First-principles data

Heusler SnPd2Hf (space group Fm-3m, #225)
functional: r²SCAN+SOC
remark: doubtful: it includes the strain energy of another functional's geometry
formation energy: -0.70 eV/atom